First-principles data

Task: estimate the r2SCAN+rVV10 result for the band of the symmetric C-H stretch of CH3 bonded to Si (2 modes per cell) at the reacting site after the step O-H* + SiMe3Cl → O-SiMe2Cl* + CH4 on Q³ α-cristobalite SiO2(101) surface (4.9 SiOH nm⁻²) (1.6 nm² supercell) (remark: the product may have lower forms).
Answer: avg. bond length (stretching bonds) 1.094 angstrom and longitudinal Cartesian force constant between the bonded atoms 30.2 eV/Å²